Simulation summary

formula; system; method; remark; C_Q(⁷¹Ga) [MHz]
low-density a-InGaZnO4 (ρ = 5.24 g/cm³); "Ga atom (bonded to 5 O; to 4 O without the defect; 2.84 Å from the defect) at an O vacancy (charge +2; the missing O was bonded to 1 In, 1 Ga and 1 Zn; nearest metals In at 2.2 Å, Zn at 2.2 Å, Ga at 2.8 Å, Zn at 3.1 Å and In at 3.5 Å)"; HSE06 on r²SCAN geometries; "such values missed their lab check; a learned potential made the glass; includes a lasting rearrangement of the glass"; -21.3